Calculated properties

DFT (PBE) predicts that SnGeSi2O8 (#10) has a hole mass (harmonic mean over directions) of 1.375 m_e.